First-principles data

compound  space group  theory  bulk modulus B0 [GPa]
AlPt5Ti  #123  DFT (r2SCAN)  217